Calculated properties

## AuV4SiC2 [P-6m2, no. 187], (11-20) surface, 4.4 Å film
rMS-RPBEl results
calculated band gap: 0.00 eV

## Cu4Pt5Mo [P4/mmm, no. 123], (101) surface, 10.9 Å film
MACE-MPA-0 (machine-learned potential) results
surface energy: 1.86 J/m²

## TaLaGe [P4/nmm, no. 129], (100) surface, 10.1 Å film
r2SCAN meta-GGA results
density of states within about 0.2 eV of the Fermi level: 0.910 states/eV per atom

## In2Pt3 [P6_3/mmc, no. 194], lead dopant on an indium site (site 2 of 3), 1 in 16
HSE06 hybrid DFT results
substitution energy: 1.03 eV